Computed values

r2SCAN ΔSCF on r2SCAN+rVV10 geometries run on bare Ru(0001), Hf atom (bonded to 4 N, and to Ru of the surface) of intact adsorbed Hf(NMe2)4, coverage 0.99 per nm² (remark: not checked against measurements; less sure for a transition metal in a compound) finished: core-level Hf 4f7/2 binding-energy shift (relative to Hf bonded to 4 N in gaseous Hf(NMe2)4, after adding the adsorbate-free surface's work function) = -0.04 eV, initial-state part of the Hf 4f7/2 shift (relative to Hf bonded to 4 N in gaseous Hf(NMe2)4, after adding the adsorbate-free surface's work function) = 2.28 eV, final-state (screening) part of the Hf 4f7/2 shift (relative to Hf bonded to 4 N in gaseous Hf(NMe2)4, after adding the adsorbate-free surface's work function) = -2.32 eV
DFT (r2SCAN) run on an O vacancy near the interface of orthorhombic Hf0.5Zr0.5O2(100) on amorphous SiO2, 0.7 Å into the orthorhombic Hf0.5Zr0.5O2 from interface 1, total charge 0, reaction: the O vacancy + H2 → 2 H on its cations (remark: one path at one site in one model; the H2 is bound to the site; not checked against measurements) finished: energy of the final state relative to the neutral site alone and H2 in the gas = -1.37 eV
DFT (r2SCAN) run on amorphous In-Ga-Zn oxide (In:Ga:Zn = 1:1:2), O atom (bonded to 1 In and 3 Zn at 1.87 to 2.18 Å), defect-free, quenched sample 1 (remark: such values missed their lab check; a learned potential made the glass) finished: quadrupole coupling C_Q of ¹⁷O = -3.15 MHz, field-gradient asymmetry η = 0.11
HISS run on regular near-interface Si–Si bond in SiO2/Si0.5Ge0.5(001) (Si0.5Ge0.5 pseudomorphic to Si), 1.6 Å into the Si0.5Ge0.5 from interface 1, total charge 0, reaction: among the atoms of Si-Si + H2O, a step that breaks Si-Si and O-H and forms Si-O, Si-H and Si-O (remark: one path at one site in one model; a more direct path may be much lower; not checked against measurements) finished: energy of the transition state relative to the neutral site alone and H2O in the gas = 2.65 eV
DFT (r2SCAN) run on Al2O3 in R-3c, corundum-type structure, in uniaxial strain normal to (0001), lateral lattice held (remark: past the first instability in r2SCAN) finished: stiffness of the softest long-wavelength acoustic wave (at 15% tensile strain) = -33.7 GPa, stiffness of the softest long-wavelength acoustic wave (at 18% tensile strain) = -143.6 GPa
PBE0-D3(BJ)//ωB97X-D3(BJ) run on the gas-phase dissociative ionization e⁻ + Ge(OH)(dmap) → Ge(OH)⁺ + dmap + 2 e⁻, dmap: 1-dimethylamino-2-propoxo (remark: not checked against measurements) finished: thermochemical threshold energy at 0 K = 11.15 eV
r2SCAN-D4//ωB97X-D3(BJ) run on the gas-phase oxidative addition RhCp + HI → RhHCpI (remark: the same calculation in ωB97M-V missed its lab check on activation energies) finished: activation enthalpy at 298 K (from separated reactants, triplet path) = -85.5 kJ/mol
DFT (PBEsol) run on polar orthorhombic (Pca21) Hf0.5Zr0.5O2 with Gd on 6.25% of the cation sites and compensating vacancies on 1.56% of the O sites, (111) film at +2% biaxial strain, one quasi-random Hf15Zr15Gd2O63 cell, lowest unconstrained path found for polarization reversal in 32 formula units (remark: not checked against measurements) finished: switching barrier = 16.9 meV per formula unit